{"compound": "Au₂MnSe₄Zr", "space_group": "Fmm2", "method": "HISS", "remark": "doubtful", "orientationally averaged effective hole mass (harmonic average) [mₑ]": 0.866}
{"compound": "Si₅Sn", "space_group": "P3m1", "method": "LAK", "orientationally averaged effective hole mass (harmonic average) [mₑ]": 0.213}
{"compound": "Al₂InS₃", "space_group": "C2/m", "method": "rVV10", "orientationally averaged effective hole mass (harmonic average) [mₑ]": 1.294, "G_VRH [GPa]": 14.24, "modulus of elasticity (Hill average) [GPa]": 36.58, "Poisson's ratio ν_H in the Hill approximation": 0.284}
{"compound": "Cs2HgPo2", "space_group": "C2/m", "method": "EV93", "orientationally averaged effective hole mass (harmonic average) [mₑ]": 0.592}
{"compound": "AgCsI₂", "space_group": "P4/nmm", "method": "MS0", "orientationally averaged effective hole mass (harmonic average) [mₑ]": 0.638}
{"compound": "As₃BaMg₂PSr₃", "space_group": "Cm", "method": "r²SCAN", "orientationally averaged effective hole mass (harmonic average) [mₑ]": 0.506, "highest Gamma-point phonon wavenumber of the calculated cell [1/cm]": 292.0, "formation energy referenced to the Cm phases of BaSr₃Mg₂As₄ and BaSr₃Mg₂P₄ [meV per atom]": -2.731}
{"compound": "CuKMgS₂", "space_group": "P2/c", "method": "MS-B86bl", "remark": "doubtful", "orientationally averaged effective hole mass (harmonic average) [mₑ]": 1.078}
{"compound": "AsCsMg₂NaSb", "space_group": "Imm2", "method": "optPBE-vdW", "orientationally averaged effective hole mass (harmonic average) [mₑ]": 0.545, "formation energy referenced to the P4mm phases of CsNaMg₂Sb₂ and CsNaMg₂As₂ [meV per atom]": 6.310}
{"compound": "AlInMgSe₄", "space_group": "Imma", "method": "AK13", "orientationally averaged effective hole mass (harmonic average) [mₑ]": 0.917}
{"compound": "CdHg₃S₂SeTe", "space_group": "Cm", "method": "HSE", "orientationally averaged effective hole mass (harmonic average) [mₑ]": 0.103, "formation energy referenced to the R3m phases of CdHg₃Se₃Te and CdHg₃S₃Te [meV per atom]": 2.583}
{"compound": "MgS₅Zn₄", "space_group": "R-3m", "method": "r²SCAN", "remark": "doubtful", "orientationally averaged effective hole mass (harmonic average) [mₑ]": 0.587}
{"compound": "Ga₂N₅Sc₂Y", "space_group": "R-3m", "method": "r²SCAN+D3(BJ)", "orientationally averaged effective hole mass (harmonic average) [mₑ]": 0.683}
{"compound": "CdPb₂S₂Se", "space_group": "P-3m1", "method": "LDA (VWN)", "orientationally averaged effective hole mass (harmonic average) [mₑ]": 0.511}
{"compound": "Mg2PbSiP4", "space_group": "I-4", "method": "TASK", "orientationally averaged effective hole mass (harmonic average) [mₑ]": 0.416}
{"compound": "AgCaNaS₄Sn", "space_group": "I-4", "method": "r²SCAN", "remark": "doubtful", "orientationally averaged effective hole mass (harmonic average) [mₑ]": 1.272}
{"compound": "AlReSn", "space_group": "I4mm", "method": "SOGGA", "remark": "doubtful: the gap is so narrow that the bands may be inverted", "orientationally averaged effective hole mass (harmonic average) [mₑ]": 0.626}